single Cu adatom on Cu(110) at −1.5% biaxial strain by r²SCAN+rVV10 => d_min(adatom–Cu) at the saddle point of the lowest-energy hopping path 2.29 Å, Δz from the clean surface's topmost atom, at the saddle point of the hop with the lowest activation energy 1.09 Å, Bader charge at the saddle point of the lowest-barrier hop 0.01 e, size of the adatom's Hirshfeld spin moment at the activated state of the easiest hop 0.00 μ_B